{"formula": "ZrPd2Si2", "sg": "Cmc21", "xc": "HSE12s", "DOS within ~0.2 eV of E_F [states/eV per atom]": 0.317}
{"formula": "CaRhGa3", "sg": "I4mm", "case": "(100) surface, 10.5 Å film", "xc": "hybrid DFT (HSE06)", "DOS within ~0.2 eV of E_F [states/eV per atom]": 0.389}
{"formula": "BaCoO3 (barium cobaltate)", "sg": "Cmcm", "case": "(100) surface plane, 8.5 Å slab", "xc": "DFT-PBEsol", "remark": "doubtful: the cells may be in different spin or electronic states, so their differences needn't come from the stated change", "net magnetic moment μ [μ_B/atom]": 0.5}
{"formula": "Hf2TiNbN4", "sg": "R3m", "xc": "MACE-MPA-0 (machine-learned potential)", "elastic constant C44 [GPa]": 158.5, "ν_H": 0.302, "longitudinal sound velocity v_l (polycrystalline) [km/s]": 6.544, "aggregate shear-wave velocity V_S [km/s]": 3.486, "θ_D from elastic constants [K]": 521.6}